Computed values

According to HSE06, Ca₂Al₃InO₈ (space group Pm) has a mean electron effective mass of 0.43 m_e.
According to TASK, KLi₂P (space group Pmmn) has a mean electron effective mass of 0.45 m_e.
At the PBEsol level, AgGaSe₂O₈ (space group C2/m) shows a mean electron effective mass of 0.41 m_e.
According to r²SCAN, Zn₂Al₃InO₈ (space group R3̄m) has a mean electron effective mass of 0.33 m_e.
According to LDA, BaSr₂W₂O₉ (space group R3m) has a mean electron effective mass of 0.80 m_e.
At the r²SCAN level, FrScSe₂ (space group P6₃/mmc) shows a mean electron effective mass of 0.58 m_e.
At the optB88-vdW level, Hf₃TeS₂H₃Br₃ (space group Cm) (remark: doubtful) shows a mean electron effective mass of 0.70 m_e.
At the PBEsol level, Rb₅NaO₂Te (space group P4/mmm) shows a mean electron effective mass of 0.35 m_e.